Crystal & Space group & System & Method & Result \\
\hline
trigonal CrMo$_{3}$Ta$_{2}$C$_{6}$ & P3m1 & neutral vacant Mo site (Va$_\text{Mo}$) (site 2 of 3), 48-atom supercell & r²SCAN+SOC & near-Fermi-level density of states (DOS, window half-width ≈ 0.4 eV) 0.447 states/eV per atom \\
triclinic Pt$_{5}$Se$_{7}$Te$_{3}$ & P1 & Sb-on-Te substitution (Sb$_\text{Te}$) (site 3 of 3), substituted fraction x = 1/6 & rev-vdW-DF2 & near-Fermi-level density of states (DOS, window half-width ≈ 0.4 eV) 0.283 states/eV per atom \\
tetragonal Ni$_{6}$FeMn & P4/mmm & Co-on-Ni substitution (Co$_\text{Ni}$) (site 5 of 5), with 8.33% cobalt & MS1 & near-Fermi-level density of states (DOS, window half-width ≈ 0.4 eV) 0.507 states/eV per atom; spin polarisation near the Fermi level -24.46 %; net μ$_{spin}$ per cell 22.13 μB; largest single-site spin moment (m$_{max}$) 3.533 μB \\
trigonal Hf$_{4}$S$_{3}$Se$_{4}$Te & P3m1 & Zr-on-Hf substitution (Zr$_\text{Hf}$) (site 2 of 4), substituted fraction x = 1/12 & HSE06+D3(BJ) & near-Fermi-level density of states (DOS, window half-width ≈ 0.4 eV) 0.149 states/eV per atom \\